Computed values

| crystal | symmetry | method | reflectance at a wavelength of 450 nm [%] | reflectance at a wavelength of 550 nm [%] | reflectance at a wavelength of 633 nm [%] | reflectance at a wavelength of 650 nm [%] |
|---|---|---|---|---|---|---|
| orthorhombic CoPt2 | #63 | r2SCAN meta-GGA | 63 | 68 | 70 | 71 |
| MgAlF6 | Fm-3m | r2SCAN meta-GGA | 0.0 | 3 | 0.0 | 0.0 |
| orthorhombic CoPt5 | #65 | r2SCAN meta-GGA | 69 | 70 | 72 | 72 |